DFT results

| compound | space group | case | lab value | method | result |
|---|---|---|---|---|---|
| MgZn4S5 | R3m | +2% biaxial strain in the (0001) plane | - | LDA | lattice constant a 3.862 Å; lattice constant c 45.95 Å; density 3.745 g/cm³; mean distance to the nearest neighbour 2.316 Å; shortest distance from S to its first shell of neighbours 2.302 Å; longest distance from S to its first shell of neighbours 2.431 Å |
| MnS2 | Pnma | +1.6% biaxial strain in the (001) plane | unstrained MnS2 (hauerite, Pa-3): density 3.48 g/cm³ (from X-ray cell) | PBEsol | lattice constant a 11.63 Å; lattice constant b 3.314 Å; lattice constant c 4.948 Å; density 4.146 g/cm³; mean distance to the nearest neighbour 2.262 Å; shortest distance from S to its first shell of neighbours 2.238 Å |
| Ta₂Co₃Ga | P6₃/mmc, No. 194 | - | - | PBE | lattice constant a 4.892 Å; lattice constant c 7.664 Å |
| LiAlSi2N4 | I-4 | - | - | PBE | lattice constant a 4.361 Å; lattice constant c 8.259 Å; density 3.090 g/cm³; mean distance to the nearest neighbour 1.807 Å |
| wurtzite gallium mononitride | - | - | a = 3.189, c = 5.185 Å (hexagonal), density 6.1 g/cm³ (hexagonal, 293 K) | PBEsol | lattice constant a 3.183 Å; lattice constant c 5.185 Å; density 6.114 g/cm³; mean distance to the nearest neighbour 1.946 Å; shortest distance from N to its first shell of neighbours 1.946 Å; longest distance from N to its first shell of neighbours 1.953 Å |
| ZrTaNbN₃ | Amm2, No. 38 | -0.75% strain applied along the [100] axis | - | PBEsol | lattice constant a 5.476 Å; lattice constant b 3.017 Å; lattice constant c 15.69 Å; density 10.43 g/cm³; mean distance to the nearest neighbour 2.186 Å; shortest distance from Zr to its first shell of neighbours 2.236 Å |
| RhCu₃ | Cmmm, No. 65 | -0.75% biaxial strain parallel to (001) | - | PBEsol | lattice constant a 5.168 Å; lattice constant b 7.087 Å; lattice constant c 2.611 Å; density 10.19 g/cm³; mean distance to the nearest neighbour 2.552 Å; shortest distance from Rh to its first shell of neighbours 2.552 Å |
| RuMo₂Si₆ | P3̄m1, No. 164 | - | - | r2SCAN | lattice constant a 3.660 Å; lattice constant c 11.88 Å; density 5.563 g/cm³; mean distance to the nearest neighbour 2.458 Å |